{"formula": "A-type lanthanum sesquioxide", "case": "Hf-Zr pair (Hf_La–Zr_La), charge +1, spin 1/2, about Cs symmetry, nucleus: La with 7 O at 2.39 to 2.83 Å, 5.09 Å from the atom with the most spin", "xc": "DD-PBE0 on HSE06 geometries", "remark": "this charge is never the stable one; the isotropic part lacks core polarization", "¹³⁹La isotropic hyperfine coupling constant [MHz]": -10.6, "axial component T of the ¹³⁹La A-tensor (A∥ = a_iso + 2T) [MHz]": 2.39}
{"formula": "hafnon (hafnium(IV) silicate)", "case": "La substitutional on Hf, charge 0, spin 1/2, about C1 symmetry, nucleus: La with 8 O at 2.30 to 2.48 Å, part of the defect, 4.85 Å from the atom with the most spin", "xc": "HSE06", "remark": "the defect's images may have set the spin's place; the isotropic part lacks core polarization", "¹³⁹La isotropic hyperfine coupling constant [MHz]": 12.2, "axial component T of the ¹³⁹La A-tensor (A∥ = a_iso + 2T) [MHz]": 8.00}
{"formula": "monoclinic hafnium(IV) oxide", "case": "La-N pair (La_Hf–N_O), charge -1, spin 1/2, on the O site with 4 Hf at a mean 2.20 Å, about C1 symmetry, nucleus: La with 6 O at 2.23 to 2.44 Å and 1 N at 2.42 Å, part of the defect, 2.42 Å from the atom with the most spin", "xc": "DD-PBE0 on HSE06 geometries", "remark": "this charge is never the stable one; the isotropic part lacks core polarization", "¹³⁹La isotropic hyperfine coupling constant [MHz]": 158, "axial component T of the ¹³⁹La A-tensor (A∥ = a_iso + 2T) [MHz]": 73.7}